Sr2Ba2P2O (I4/mmm) | HSE06 | volume 28.3 Å^3/atom